Computed values

At the scalar-relativistic r2SCAN level, a neutral Br atom interacting with a neutral Os atom in vacuum (lowest electronic state found, head-on collision, by centre-of-mass energy) (remark: not checked against measurements) shows a distance of closest approach at 300 eV of 0.926 Å, a distance of closest approach at 1000 eV of 0.685 Å and a distance of closest approach at 3000 eV of 0.507 Å.
According to r²SCAN, the H-N pair (interstitial H and interstitial N) in Ta (Im-3m) (108-site supercell, 2.57 Å apart, sharing 2 host neighbours, H beside 4 Ta, N beside 6 Ta) (remark: not checked against measurements) has a binding energy (positive for attraction) of -0.081 eV.
At the rev-vdW-DF2//r2SCAN+rVV10 level, the reaction [C4H12NSi]H* + MoO2Cl2 → [C4H12NSi]MoO2Cl* + HCl at a full inhibitor layer of bis(dimethylamino)dimethylsilane (bound by SiMe2(NMe2)2 + 2 H* → SiC4H13N* + C2H7N; 2.0 per nm²) on amorphous WO3, OH coverage 4.1 nm⁻² (native WOx model) (1.46 nm² cell) (remark: not checked against measurements; from a constrained structure, not a true saddle; one patch of a glass that a learned potential made; other bonds change too; the reference layer relaxed to a lower form) shows an ETS − E(separated reactants) of 0.11 eV and an activation barrier from the adsorbed state of 0.83 eV.
According to HSE06 on r2SCAN+rVV10 geometries, a free-standing (-111) film of 2 cation layers cut from monoclinic (P21/c) Hf0.5Zr0.5O2 (Hf and Zr in alternate planes, with 4 H2O taken up on each face per 44 Å² cell) (remark: not checked against measurements; some molecules are loosely bound and turn easily; sensitive to the arrangement of H) has a size of the vacuum-level shift from one face to the other of 0.02 eV and an IE shift vs. bare film (from bulk Ev, avg. of both faces) of -1.57 eV.
At the LAK + Boltzmann transport with a constant mean free path level, Ir6Sn5B2 (P-62m) (r2SCAN structure) (remark: the same calculation in r2SCAN missed its lab check) shows an apparent carrier concentration from the magnitude of the mean Hall coefficient at 295 K of 3.07 ×10²² cm⁻³ and a μH/λ at 295 K (mean free path λ in nm) of 0.694 cm2/V·s.
At the ωB97X-D3(BJ) level, gaseous GeMe3(OMe) (name: methoxytrimethylgermane) shows a Hirshfeld charge of the germanium atom of 0.47 e, a least positive Hirshfeld group charge among the methyl ligands of -0.09 e, a most positive Hirshfeld charge of an individual coordinated methyl group of -0.07 e and a methoxo ligand charge (Hirshfeld) of -0.22 e.
At the r2SCAN+rVV10 level, the band of the Hf-N stretch of N bonded to two C and Hf (mixed with the rock of CH3 bonded to C; skeletal bend at N bonded to two C and Hf; the highest in wavenumber of 3 such; one mode per cell) at the reacting site after the step O-H* + Hf(NEtMe)4 → O-Hf(NEtMe)3* + HNEtMe on OH-terminated amorphous SiO2 (4.1 OH nm⁻²) (1.5 nm² cell) (remark: one small patch, and a learned potential made the glass; the product may have lower forms) shows a mean bond length ⟨r⟩ of the stretching bonds of 2.000 Å, a longitudinal interatomic force constant (Cartesian IFC) of the bond of 21.0 eV/Å² and an assigned motion's contribution to the vibrational band of 32 %.
At the r2SCAN-D4//ωB97X-D3(BJ) level, gaseous Ru(PF3)4 (name: tetrakis(trifluorophosphine)ruthenium) shows an Eel(S = 1) − Eel(S = 0) of 0.31 eV.
According to rev-vdW-DF2//r2SCAN+rVV10, the reaction H(surface) + HCl(g) → Cl(surface) + H2(g) on Si0.5Ge0.5(100)-(2×1) with one H on each dimer atom, after exchanging 0.8 H per nm² for Cl (1.23 nm² cell) (remark: r2SCAN+rVV10 missed its lab check on metals; one random arrangement of the alloy) has an average ΔE of reaction over the coverage range from zero to the present coverage of -0.86 eV.
At the one-shot HSE06 on r2SCAN+rVV10 orbitals and geometries level, a c-HfO2 (111) slab in vacuum (Fm-3m, 5 cation layers) (bare, held to its symmetry) (remark: this method missed its lab check; keeps its phase only while its symmetry is held; the k-mesh can miss a band edge) shows an ionization energy (IE) from the bulk VBM to the mean vacuum level of the two faces of 7.90 eV.
At the CCSD(T)//ωB97X-D3(BJ) level, the gas-phase dissociative ionization e⁻ + GaCl2(NMe2) → GaCl2 + NMe2⁺ + 2 e⁻ (remark: not checked against measurements; a ground state's spin is unsure; the ion is taken intact, though it has a lower isomer) shows a thermochemical threshold at 0 K of 12.28 eV.
According to GGA-PBEsol, wz-Al0.75Sc0.25N with a cation-site Y concentration of 8.33% ((0001) film at 0% biaxial strain, one quasi-random Al32Sc12Y4N48 cell) (remark: not checked against measurements) has a static relative permittivity εr normal to c at constant strain of 10.27 and a low-frequency dielectric constant for E ∥ c, clamped cell of 14.24.
At the HSE06-D3(BJ)//r2SCAN+rVV10 level, the etch step *TiBr + HBr(g) → *TiBr-Br + H (on 1 O) (HBr splitting its H-Br bond; once the site has reacted with 1 HBr) on clean (101) face of anatase-phase TiO2 (1.16 nm² cell) (remark: not checked against measurements) shows a ΔE_ads prior to reaction (< 0 when bound) of -0.78 eV.
At the ωB97M-V//r2SCAN+rVV10 level, MgCp2 adsorbed on β-Si3N4(0001) with 6.0 NH2 and 6.0 NH per nm² (coverage 0.67 per nm², intact) (remark: not checked against measurements; partly dissociated, with a bond stretched by over 18%) shows an E_ads (negative for stable adsorption) of -0.81 eV.
At the r2SCAN molecular dynamics level, a primary knock-on silicon atom in Si (elemental silicon) (Fd-3m, no. 227) (bonded to 4 Si, 144-atom cell at 0 K, kicked along [1 0.28 0.54], 26° from pointing at a bonded neighbour, on a line that passes 1.0 Å from the Si atom 2.1 Å ahead, one trajectory after a recoil of 20.6 eV) shows an E_pot(t = 3.82 fs) − E_pot(perfect crystal) of 1.72 eV, an E_pot(t = 4.8 fs) − E_pot(perfect crystal) of 2.80 eV, an E_pot(t = 8.02 fs) − E_pot(perfect crystal) of 7.25 eV, an E_pot(t = 12.01 fs) − E_pot(perfect crystal) of 8.09 eV, an E_pot(t = 16.74 fs) − E_pot(perfect crystal) of 5.67 eV and an E_pot(t = 24.54 fs) − E_pot(perfect crystal) of 7.33 eV.
At the scalar-relativistic CCSD(T) level, a neutral V atom interacting with a neutral Hf atom in vacuum (lowest electronic state found, head-on collision, by centre-of-mass energy) (remark: not checked against measurements) shows a distance of closest approach at 300 eV of 0.832 Å, a distance of closest approach at 1000 eV of 0.618 Å and a distance of closest approach at 3000 eV of 0.445 Å.
At the ωB97M-V//ωB97X-D3(BJ) level, OH⁻ formation from SeO2(OH) by gas-phase DEA with loss of neutral SeO2 (remark: not checked against measurements) shows a thermochemical threshold at 0 K of -0.66 eV.
According to scalar-relativistic r2SCAN, a neutral S atom interacting with a neutral La atom in vacuum (lowest electronic state found, head-on collision, by centre-of-mass energy) (remark: not checked against measurements; r2SCAN's free La atom has a configuration that isn't the lowest in CCSD(T)) has a distance of closest approach at 1 eV of 1.774 Å, a distance of closest approach at 3 eV of 1.722 Å, a distance of closest approach at 10 eV of 1.595 Å, a distance of closest approach at 30 eV of 1.397 Å and a distance of closest approach at 100 eV of 1.119 Å.
At the LDA level, perovskite SrTiO3 with 3 Sr replaced by Ba in a supercell of 4 formula units (lowest arrangement found, (001) film at 0% biaxial strain, space group Pm, pseudocubic axes a ≤ b, single domain at 0 K and fixed strain) (remark: the same calculation in r2SCAN+rVV10 missed its lab check; for one orientation of the dopants; seems to include a switch that may be irreversible; the cell is polar, so this may be a frozen ferroelectric's response; r2SCAN+rVV10 missed a lab check of how strain shifts anatase's soft mode; omits the quantum motion that keeps real SrTiO3 non-polar) shows an out-of-plane polarization change ΔP⊥ under a field of 1 MV/cm applied in the softer sense of 35.97 μC/cm2 and an energy-storage density W at 1 MV/cm normal to the film in the softer sense of 3.08 J/cm³.
At the HSE level, La on Al's site in AlSb (F-43m) shows a dNN(La–Sb) at q = 0 of 2.98 Å and a La dopant offset from the lattice site at q = 0 of 1.48 Å.
At the r²SCAN level, a freestanding 0.71-nm-thick (110)-oriented thin film of Al (aluminium) (Fm-3m, no. 225) (5 atomic layers, 300 K, current along [001]) (remark: not checked against measurements) shows a Sharvin conductance per width GSh/W at a Fermi-level offset of -0.2 eV of 8.78 G₀/nm, a Sharvin conductance per width GSh/W at a Fermi-level offset of -0.1 eV of 9.06 G₀/nm, a Sharvin conductance per width GSh/W at a Fermi-level offset of +0.1 eV of 9.90 G₀/nm and a Sharvin conductance per width GSh/W at a Fermi-level offset of +0.2 eV of 10.6 G₀/nm.
According to HSE06 on r2SCAN geometries, a Ga atom (neighbours O at 1.84, 1.85, 1.86 and 1.95 Å; nearest metal Ga at 3.20 Å; 1.86 Å from the defect) at an O vacancy (charge +2; the missing O was bonded to 1 In and 2 Ga; nearest metals Ga at 1.9 Å, Ga at 2.0 Å, In at 2.4 Å, Ga at 3.3 Å and Ga at 3.5 Å) in amorphous InGaZnO4 with a low mass density of 4.75 g cm⁻³ (remark: such values missed their lab check; a learned potential made the glass) has a ⁷¹Ga quadrupole coupling C_Q (eQV_zz/h) of 18.7 MHz and a quadrupolar asymmetry of 0.52.
At the r²SCAN level, an O atom (neighbours Zn at 2.03 Å (which has 4 O), Zn at 2.07 Å (4 O), In at 2.10 Å (5 O), In at 2.18 Å (6 O); 2.52 Å from the defect) at an O vacancy holding one H (charge -1; as H on metal; the missing O was bonded to 2 In and 1 Zn; nearest metals In at 1.9 Å, Zn at 2.1 Å, In at 2.2 Å, In at 3.2 Å and Zn at 3.6 Å) in In-Zn-O in the amorphous phase (In:Zn at. ratio 1:1) (remark: not checked against measurements; a learned potential made the glass; the structure isn't a minimum in HSE06; it may ionize in a larger cell; metals trap two of the electrons, and in HSE06 such forms are almost never as stable as charge +1; without the cell's charged background, about 0.2 eV higher per unit of positive charge; with the core hole its sign may differ) shows a ΔEB(O 1s, initial state) with respect to the pristine-film O average of -0.07 eV and a defect-induced initial-state shift in the O 1s binding energy of the same atom of 0.39 eV.
According to r2SCAN+rVV10//rev-vdW-DF2, NO overlayer on Ni(111) (0.85 nm² cell) (remark: not checked against measurements) has a ΔE_ads per adsorbate (mean, 14.2 nm^-2, negative = exothermic) of -2.16 eV and a ΔE_ads per adsorbate (mean, 15.3 nm^-2, negative = exothermic) of -2.08 eV.